Simulation summary

At the PBEsol ΔSCF on r²SCAN+rVV10 geometries level, a surface Hf atom (bonded to 4 O and 2 F, and to Cl of the adsorbate; 1.1 Å below the adsorbate-free surface's top heavy atom) beside intact adsorbed Cl2 on monoclinic HfO2 with a fluorinated (001) face carrying bridging fluorine at an areal density of 7.6 nm⁻² (θ = 0.95 nm⁻²) (remark: its lab check passed, but had no case like this; one of several forms of this termination; the surface is metastable, as it has a lower form; less sure for a transition metal in a compound) shows a Hf 4f7/2 relative binding energy (substrate line set to zero) of 0.13 eV.